[ωB97X-D3(BJ)] the gas-phase ligand exchange RhCl3 + GeH4 → RhHCl2 + GeH3Cl (remark: a ground state's spin is unsure): TS entropy at 298 K and 1 bar relative to separated reactants (singlet pathway, step 1 of 2) = -149.9 J/(mol K), vibrational zero-point term in H(TS) − H(separated reactants) for elementary step 1 of 2 along the singlet route = 8.2 kJ mol⁻¹
[rev-vdW-DF2] bilayer of BiTeBr (Te-Bi-Br from the bottom) in AbC AbC stacking, sites lettered from the bottom, anions in capitals (remark: not checked against measurements): absolute VBM position (referenced to the vacuum above) = -6.681 eV, E_C − E_vac,top = -5.716 eV
[HSE06 on r2SCAN+rVV10 geometries] monoclinic (P21/c) Hf0.5Zr0.5O2 where Y occupies 3.12% of the cation sites and H occupies 1.56% of the anion sites, stress-free, one quasi-random Zr16Hf15YO63H cell (remark: not checked against measurements): calculated VBM–CBM gap (counting any defect levels) = 5.43 eV
[transition-state theory on HSE06-D3(BJ)//r2SCAN+rVV10 with a CCSD(T) cluster correction] hydroxylated α-cristobalite SiO2(101) (single silanols, 4.9 OH/nm²), reaction O-GeCl3* + NH3 → O-GeCl2(NH2)* + HCl (co-reactant's ligand exchange; following O-H* + GeCl4 → O-GeCl3* + HCl; the grafted Ge is bonded to one O of the surface), 1.63 nm² cell (remark: r2SCAN+rVV10 missed its lab check on barriers; the products lie above the transition state): common logarithm of the reaction rate in s⁻¹ per open site under 1 Torr of reactant gas at 100 °C = 0.8, common logarithm of the reaction rate in s⁻¹ per open site under 1 Torr of reactant gas at 200 °C = 0.9, common logarithm of the reaction rate in s⁻¹ per open site under 1 Torr of reactant gas at 300 °C = 0.9, common logarithm of the reaction rate in s⁻¹ per open site under 1 Torr of reactant gas at 400 °C = 0.9, log10(k/s⁻¹) from the adsorbed state at 100 °C = 3.8, log10(k/s⁻¹) from the adsorbed state at 200 °C = 5.6
[DD-r2SCAN + one-dimensional multiphonon theory with HSE06 coupling] zinc-blende Si0.5Ge0.5 (F-43m), hydrogen–vacancy defect pair (H_i–V_Ge), an ordered alloy, net spin 1 μB at charge 0 and 0 μB at charge -1 (remark: the same atoms are lower as another defect; the spin is unsure; a lower electronic state was found; the carrier changes its orbital on the way; from an extrapolated curve; such values missed their lab check badly, and real capture can be far faster): electron capture cross-section σ_n at room temperature via direct multiphonon emission, defect charge q = 0 before capture = 4.7e-16 cm²
[HSE06//r2SCAN+rVV10] one Pd adatom on the clean monoclinic ZrO2(-111) surface (remark: the same calculation in r2SCAN+rVV10 missed its lab check on barriers): surface migration energy by the hopping mechanism, easiest direction = 0.393 eV, hopping barrier in the direction with the second-lowest diffusion barrier = 0.397 eV
[HSE06 hybrid DFT] alpha-aluminum(III) oxide, gallium–calcium defect pair (Ga_Al–Ca_Al), charge 0, spin 1/2, about C1 symmetry, nucleus: Al with 6 O at 1.85 to 1.97 Å, 1.87 Å from the atom with the most spin: ²⁷Al quadrupolar coupling constant = -1.51 MHz, EFG asymmetry parameter η = 0.88, atomic spin population (Voronoi partitioning) = -0.005 electrons, local s-channel spin population (PAW-sphere projection) = -0.002 electrons, net p-electron spin within the atom's projector augmented-wave sphere = -0.003 electrons, d-projected spin magnetization within the atom's PAW sphere = -0.001 electrons
[DD-PBE0 on HSE06 geometries] m-hafnium(IV) oxide, scandium–fluorine defect pair (Sc_Hf–F_O), charge +1, spin 1/2, on the O site with 3 Hf at a mean 2.08 Å, about C1 symmetry, nucleus: O with 1 Sc at 2.16 Å and 2 Hf at 2.17 to 2.23 Å, with the most spin: a_iso(¹⁷O) = -41.1 MHz, ¹⁷O dipolar hyperfine coupling T (A∥ = a_iso + 2T) = -119 MHz, ¹⁷O quadrupole coupling constant = -14.3 MHz, atomic spin population (Voronoi partitioning) = 0.805 electrons
[r2SCAN+rVV10] NH2/NH-terminated β-Si3N4(0001) with 6.0 NH2 nm⁻² and 6.0 NH nm⁻², C atom (in C4H12N2Sb; bonded to 3 H and N; one of 4 alike) of the adsorbed product of the step N-H* + Sb(NMe2)3 → N-Sb(NMe2)2* + HNMe2, coverage 0.67 per nm² (remark: the product may have lower forms): distance from C to its nearest bonded H neighbour = 1.09 angstrom, longest C-H bond distance = 1.10 angstrom, length of the C–N bond = 1.44 angstrom, Δz above the uppermost heavy atom of the adsorbate-free surface = 2.6 angstrom
[r2SCAN+rVV10] BPSG (Si28B6P4O75 model, Si:B:P = 14:3:2), reaction P-O + HCl → P-Cl + H-O of one molecule with one P-O bond, at one 1.56 Å bond picked for a low transition state, with the attacked P bonded to 4 O, and the leaving O to 1 P and 1 Si at an angle of 134° to the bond (remark: not checked against measurements; the glass is a bond-switching model): insertion energy of the intact molecule from the gas phase to a site beside the bond in the empty glass = 0.08 eV
[r2SCAN meta-GGA] amorphous Ga-Zn-O with Ga:Zn = 1:5, Zn atom (bonded to 4 O at 1.89 to 1.99 Å), defect-free, quenched sample 6 (remark: such values missed their lab check; a learned potential made the glass): electric quadrupole interaction constant C_Q(⁶⁷Zn) = 17.6 MHz, EFG asymmetry parameter η = 0.13
[ωB97M(2) with measured sublimation enthalpies and rev-vdW-DF2's formation energy of the solid] reaction Ni(CH2CHCH2)Cp(g) + 3/2 Si2H6(g) → NiSi2(s) + CpH(g) + SiH3CH2CHCH2(g) + 5/2 H2(g) (remark: the same calculation in ωB97M-V missed its lab check): Δ_rH(298 K) = -1.12 eV
[PBEsol on r2SCAN geometries] tungsten hemicarbide (W2C) (P-31m), tungsten-site calcium, rich limits set by the pure elements or spontaneous vacancies, ignoring other compounds (remark: not checked against measurements): solution energy of Ca under W-rich conditions, relative to bulk Ca = 1.18 eV, solution energy of Ca under C-rich conditions, relative to bulk Ca = 1.07 eV
[HISS + one-dimensional multiphonon theory with HSE06 coupling] zinc-blende carborundum, silicon-site gold, net spin 2 μB at charge +1 and 3 μB at charge 0 (remark: such values missed their lab check badly, and real capture can be far faster): hole trapping cross-section at room temperature, direct multiphonon mechanism, trap charge 0 before capture = 1.6e-16 cm²
[HSE06 on r2SCAN geometries] InN (P63mc) with Ge on 2.78% of the In sites (8.9×10²⁰ cm⁻³), periodic array of neutral dopants, at the undoped r2SCAN lattice, no spin-orbit coupling (remark: this method missed its lab check): ΔE_BM (pristine host, rigid-band model, equal electron density) = 1.732 eV, optical effective mass of the undoped host in the rigid-band approximation at the same electron concentration = 0.383 m0, unscreened intraband plasma energy ħω_p of the dopant-free host with the Fermi level rigidly shifted to the same electron density = 1.79 eV
[r2SCAN with half a core hole] amorphous Ga-Zn-O with Ga:Zn = 2:1, O atom (of a hydroxyl; neighbours Zn at 1.91 Å (which has 4 O), Zn at 1.95 Å (4 O), Zn at 2.07 Å (4 O); H at 1.017 Å; 1.02 Å from the defect) at interstitial H (charge +1; as a hydroxyl; nearest metals Zn at 2.2 Å, Zn at 2.4 Å, Zn at 2.5 Å, Ga at 2.7 Å and Zn at 2.9 Å), 1 eV broadening, energy scale calibrated to ZnO's measured peak (remark: not checked against measurements; a learned potential made the glass): O K-edge XAS peak cross-section (1st of 2 peaks) = 0.75 Mb, O K-edge XAS intensity at the top of peak 2 of 2 (as a cross section) = 1.81 Mb